Computed values

Q: What does DFT-r2SCAN give for ErNiIn (P-62m)?
A: The mean Bader basin volume (Er) is 16.3 Å³, the mean Bader basin volume (Ni) is 19.3 Å³ and the mean Bader basin volume (In) is 22.7 Å³.

Task: estimate the DFT-r2SCAN result for Mn3Ir (P4/mmm).
Answer: states at the Fermi level 0.46 per eV per atom

Task: estimate the DFT-r2SCAN result for HfRh<sub>5</sub>Si (P4/mmm).
Answer: width of hyperbolic range 0.00 eV and mean interband ε2 from 800 to 2500 nm 46

Task: estimate the r²SCAN+SOC result for TaMn2Pt3 (P4/mmm).
Answer: magnetic anisotropy constant 1.19 MJ/m³ and magnetic anisotropy energy 0.34 meV per magnetic atom

Task: estimate the DFT-r2SCAN result for BaMg2Ag4Zn (R-3m).
Answer: colour CIELAB (L*) 85, colour CIELAB (a*) 8, colour CIELAB (b*) -4 and colour CIELAB (C*) 9

Q: What does DFT-r2SCAN give for RaSn(BO<sub>3</sub>)<sub>2</sub> (R-3)?
A: The electron mass (in the ab plane) is 0.48 m_e and the electron mass (along c) is 1.1 m_e.

Task: estimate the DFT-r2SCAN result for V4Mo3Ir (P4/mmm).
Answer: states at the Fermi level 0.56 per eV per atom

Q: What does DFT-HSE06 give for SrGa<sub>12</sub>O<sub>19</sub> (P6<sub>3</sub>mc)?
A: The calculated least direct gap is 3.98 eV and the calculated band gap with spin-orbit coupling is 3.98 eV.

Q: What does DFT-r2SCAN give for Cs<sub>2</sub>BiWO<sub>4</sub>(PO<sub>4</sub>) (Ibca)?
A: The energy of formation is -2.26 eV per atom.

Q: What does DFT-r2SCAN give for Pd<sub>6</sub>ZnAl<sub>3</sub> (P2<sub>1</sub>/m)?
A: The mean Bader charge (Pd) is -0.99 e, the mean Bader charge (Zn) is 0.45 e and the mean Bader charge (Al) is 1.83 e.

Q: What does r²SCAN+rVV10 give for Sr(H<sub>2</sub>S)(SH)<sub>2</sub> (Pmc2<sub>1</sub>)?
A: The nearest neighbours (H–S) is 1.34 Å and the nearest neighbours (Sr–S) is 3.04 Å.

Task: estimate the DFT-r2SCAN result for Hf<sub>5</sub>Al (Cmmm).
Answer: electrons per atom (filled shells, Hf 5d) 3.1, band centre from the Fermi level (filled shells, Hf 5d) -1.68 eV, electrons per atom (filled shells, Al 3p) 2.5 and band centre from the Fermi level (filled shells, Al 3p) -2.55 eV

Task: estimate the DFT-r2SCAN result for BaW<sub>2</sub>O<sub>4</sub>(PO<sub>4</sub>)<sub>2</sub> (P2<sub>1</sub>/c).
Answer: mean Bader charge (Ba) 1.74 e, mean Bader charge (W) 3.09 e, mean Bader charge (P) 3.89 e and mean Bader charge (O) -1.31 e

Task: estimate the r²SCAN+U+rVV10 result for RbAg<sub>2</sub>MnBr<sub>6</sub> (P1).
Answer: states at the Fermi level per eV per atom of its element (Ag 4d) 0.44, states at the Fermi level per eV per atom of its element (Mn 3d) 0.047 and states at the Fermi level per eV per atom of its element (Br 4p) 0.34

Task: estimate the DFT-r2SCAN result for ScCu<sub>6</sub>Si<sub>2</sub> (P4/mmm).
Answer: plasma frequency 5.65 eV, rms Fermi velocity 6.93 ×10⁵ m/s, resistivity times mean free path 11.2 ×10⁻¹⁶ Ω m², lowest plasma frequency 5.49 eV, highest plasma frequency 5.96 eV and resistivity times mean free path along best axis 10.4 ×10⁻¹⁶ Ω m²

Task: estimate the DFT-r2SCAN result for CrAlP (I4mm).
Answer: quadrupole coupling size (Al) 7.74 MHz, highest NQR line (Al) 2.32 MHz, field gradient Vzz (P) 3.61 ×10²¹ V/m² and field gradient's asymmetry (P) 0.00